Task: estimate the HISS result for a Si_3≡C• defect near the interface of SiO₂ on the polar faces of 4H-SiC (0.8 Å into the 4H-SiC from interface 2, the C face, (000-1), of 4H-SiC against SiO2, total charge 0, reaction: C-F + H2O → C-OH + HF) (remark: one path at one site in one model; not checked against measurements).
Answer: energy of the transition state relative to the neutral passivated site alone and H2O in the gas 3.72 eV and energy of the final state relative to the neutral passivated site alone and H2O in the gas -0.20 eV